{"formula": "bare TiN(100)", "case": "reaction [C2H5S]* + Ru(tmm)(CO)3 → [C2H5S]Ru(tmm)(CO)2* + CO (Ru(tmm)(CO)3 = tricarbonyl(trimethylenemethane)ruthenium) at a full inhibitor layer of diethyl sulfide (bound by Et2S → C2H5S* + C2H5*; 2.2 per nm²), 1.78 nm² cell, gas at 10 Pa", "xc": "transition-state theory on rev-vdW-DF2//r2SCAN+rVV10", "remark": "not checked against measurements; a higher saddle may lie on the way; an unconfirmed saddle; with estimated vibrations", "log10 of the fraction of impinging molecules that react at 250 °C": -16.4}